RPBE on r2SCAN geometries predicts that vacancy-mediated chromium diffusion in NTa₂ [P3̄1m, no. 162] (substitutional on the Ta site, paired with V_Ta) has a Cr magnetic moment at the saddle point of 0 Bohr magnetons.

RPBE on r2SCAN geometries predicts that vacancy-mediated chromium diffusion in CMo₂ [Pbcn, no. 60] (on the Mo site, paired with a V_Mo, axes a < c < b) has a m_Cr, lowest-energy state of 1.29 Bohr magnetons.

optB86b-vdW on r2SCAN geometries predicts that the point defect Cr_Ti in NTi₂ [P4₂/mnm, no. 136] has a magnetic moment on the Cr atom of 0 Bohr magnetons.

PBEsol on r2SCAN geometries gives Cr migration by the vacancy mechanism in V2N [P-31m] (on V's site, paired with a vacancy of V) a m_Cr, lowest-energy state of 0 Bohr magnetons.

PBEsol on r2SCAN geometries gives vacancy-mediated chromium diffusion in B₂Hf [P6/mmm, no. 191] (substitutional on the Hf site, paired with V_Hf) a Cr magnetic moment at the saddle point of 0.46 Bohr magnetons.

optB86b-vdW on r2SCAN geometries predicts that vacancy-mediated chromium diffusion in AlSc [Pm3̄m, no. 221] (substitutional on the Al site, paired with V_Al) has a Cr magnetic moment at the saddle point of 2.07 Bohr magnetons.